We ran rVV10 on W substituting for V in 1T-VS2 (P-3m1) (1 in 9) and found that its substitution energy is 0.91 eV. When the (110) face of Cs2Pd3S4 (Fmmm, no. 69) (10.8 Å slab) is calculated with PBEsol (remark: doubtful: a missing or small moment may come from starting with too little spin, or none), the work function φ is 4.03 eV. We ran DD-RSH-CAM on Cu_Au in BaAgAuS2 (C2/m, no. 12) (1 of 6 replaced) and found that its theoretical largest Eg near the Fermi energy is 2.124 eV and its theoretical occupied-unoccupied gap is 2.124 eV. When V_Li (q = 0) in Li3BaTa4O12 (Im-3, no. 204) (40-atom simulation cell) is calculated with PBEsol (remark: doubtful: the average over energy may be far from the value at the Fermi level itself, and can even change the other way), the near-Fermi-level density of states (DOS, window half-width ≈ 0.4 eV) is 0.105 states/eV per atom. We ran HISS on AlB2-type yttrium disilicide and found that its near-Fermi-level density of states (DOS, window half-width ≈ 0.4 eV) is 0.452 states/eV per atom. When the (110) surface of Cu2O3 (Fdd2) (7.5 Å film) is calculated with r2SCAN+rVV10, the work function φ is 5.52 eV. When NbAgGe2 (P4/nmm) is calculated with HSE06, the near-Fermi-level density of states (DOS, window half-width ≈ 0.4 eV) is 0.250 states/eV per atom. When ordered Hf0.5Ti1.5Cu (P4mm, no. 99) is calculated with HSE06 (remark: doubtful: it includes the strain energy of another functional's geometry), the E_form is -0.09 eV/atom.